Calculated properties

Q: What does CHGNet 0.3.0 (machine-learned potential) give for Mg2LaHgP3 in P63/mmc (+2.4% uniaxial strain along [11-20])?
A: The elastic strain energy is 1.932 meV atom⁻¹ and the longitudinal stress in uniaxial tension (+) or compression (−) is 1.017 GPa.

Q: What does SCAN+rVV10 give for ordered Al<sub>0.75</sub>Ga<sub>0.25</sub>O in P1, triclinic (+2.4% axial strain in the [001] direction)?
A: The elastic strain energy is 3.520 meV atom⁻¹ and the longitudinal stress in uniaxial tension (+) or compression (−) is 3.326 GPa.